Within r²SCAN, an O atom (bonded to 1 In, 1 Ga and 2 Zn; 2.50 Å from the defect) at an O vacancy holding one H (charge -1; as H on metal; the missing O was bonded to 2 Ga and 1 Zn; nearest metals Zn at 1.4 Å, Ga at 1.4 Å, Ga at 2.0 Å, Zn at 3.4 Å and Zn at 3.7 Å) in amorphous InGaZnO4 (cooled at 3 K/ps) (remark: not checked against measurements; a learned potential made the glass; it may ionize in a larger cell; metals trap two of the electrons, and in HSE06 such forms are almost never as stable as charge +1; without the cell's charged background, about 0.2 eV higher per unit of positive charge; with the core hole its sign may differ) is found to have an O 1s binding energy shift in the initial-state approximation, relative to the O mean in the pristine film of -0.04 eV and an initial-state O 1s core-level shift (CLS) from the same atom's binding energy in the pristine structure of -0.45 eV.